DFT results

Formula; System; Functional; Result
gaseous Be2Cl4, the dimer of BeCl2; from the crystal with space group Ibam, 2 formula units per primitive cell; rev-vdW-DF2; "dipole moment 0.00 D; lowest harmonic vibrational wavenumber 34 cm-1"
gaseous Se(NCO)2; -; PBE0-D3(BJ); "dipole moment 1.74 D; ε_HOMO -7.04 eV; theoretical ε_LUMO − ε_HOMO 5.04 eV; ZPE correction to the electronic energy 69.3 kJ mol⁻¹; absolute entropy at 298 K (standard state) 376 J/(mol K); strongest infrared absorption peak, harmonic wavenumber 2290 cm-1"